Simulation summary

Within HISS, the oxygen vacancy after NH addition in the near-interface region of an all-amorphous SiO₂-on-InGaZnO₄ stack (model #2) (at a depth of 3.2 Å in amorphous InGaZnO₄ from interface 1) (remark: one site in one model; the passivant doesn't stay bonded at the defect; not checked against measurements) is found to have a binding energy of NH at the defect relative to a free NH radical (positive if bound), same charge 0 before and after of 5.31 eV and a binding energy relative to an isolated NH radical (positive if bound) with the Fermi level at the conduction band minimum of amorphous InGaZnO₄ of 5.31 eV.